Calculated properties

| Formula | Symmetry | Method | Reciprocal screening length [Å⁻¹] |
|---|---|---|---|
| In₄Sb₂Se₉ | P2₁/m | a fit to the RPA's screening (on r2SCAN's bands) | 1.19 |